Computed values

Within HSE06, a 2D sheet of PbSe is found to have an ionization potential of 4.68 eV.

KBiHf2O6 (Amm2) was studied in PBE (remark: doubtful), where its CBM effective mass equals 1.16 mₑ.

GeSb2S4 (R-3m) (+1% biaxial strain in the (0001) plane) was studied in optB86b-vdW, where its mean density of states in a window of roughly ±0.2 eV centred on EF equals 0.399 states/eV per atom.

VSe (P63/mmc) was studied in PBE (remark: not the ground state), where its intraband plasma frequency ωp (E ∥ c) equals 4.818 eV, its ρ × λ (directional average) equals 17.29 10⁻¹⁶ Ω m², its in-plane ρλ product equals 38.27 10⁻¹⁶ Ω m² and its c-axis resistivity scaling figure of merit (ρ0λ) equals 8.247 10⁻¹⁶ Ω m².

2H-SiGe was studied in Tersoff (force field), where its atomic volume equals 21.3 Å³/atom.

Within MACE-MPA-0 (machine-learned potential), Cd2SSe (P3m1) (ε_biax = -2.4% in the (0001) plane) is found to have a total energy per atom referenced to zero strain of 7.960 meV/atom and a half-trace of the in-plane stress tensor (compression negative) of -1.920 GPa.

Mg2HfZrSi2 (P-3m1) was studied in SevenNet-l3i5 (machine-learned potential) (remark: without LO-TO splitting), where its highest phonon wavenumber at q = 0 (without LO–TO splitting) equals 326 cm^-1.

Within PBE, NaLi7O4 (Cm) (ε_biax = +1% in the (010) plane) is found to have a total energy per atom referenced to zero strain of 0.746 meV/atom and a half-trace of the in-plane stress tensor (compression negative) of 1.250 GPa.